DFT results

Formula  Symmetry  Case  Method  Result
ordered Ga0.5Al0.5P  No. 115  -  r2SCAN+rVV10  ΔE_f -0.62 eV atom⁻¹
C2CrFe5  No. 11  -  PBE  ΔE_f 0.04 eV atom⁻¹
In3Sc5  No. 193  -  PBE  atomic volume 24.1 Å³ per atom
I10RuY6  No. 2  -  HSE06  calculated smallest direct gap 0.74 eV; calculated energy gap including spin-orbit interaction 0.68 eV
Cu2InSe4Tl  No. 121  -  r2SCAN  ΔE_f -0.43 eV atom⁻¹
CdF6Mg2  No. 148  -  r2SCAN+rVV10  bulk modulus K 42 GPa
Cs3S4Sb  No. 36  -  r2SCAN  magnetic moment per atom 0.00 μB per atom
B2Mg2Rh  No. 71  -  r2SCAN  magnetic moment per atom 0.00 μB per atom
AgF6NaPb2  No. 146  -  r2SCAN  D_calc 6.86 g cm⁻³; E_hull (compound itself excluded from the hull) 29 meV atom⁻¹; atomisation energy per atom 3.81 eV atom⁻¹
AuCsI2  No. 205  NM calculation  PBE  D_calc 4.29 g cm⁻³; atomisation energy per atom 2.46 eV atom⁻¹
SnNF  P4/nmm  -  r2SCAN  D_calc 6.34 g cm⁻³
GdGe2Pd2  No. 139  -  PBE  ΔE_f -0.80 eV atom⁻¹